Simulation summary

DD-PBE0 on HSE06 geometries gives a defect pair of substitutional magnesium on the hafnium site and substitutional sulfur on the oxygen site in monoclinic HfO2 (P2_1/c) (charge +1, spin 1/2, on the O site with 3 Hf at a mean 2.08 Å, about C1 symmetry, nucleus: O with 3 Hf at 2.10 to 2.18 Å and 1 Mg at 2.13 Å, 2.92 Å from the atom with the most spin) (remark: this charge is never the stable one; the sign means little, as η is near 1) an oxygen-17 quadrupole coupling constant (QCC) of 1.22 MHz.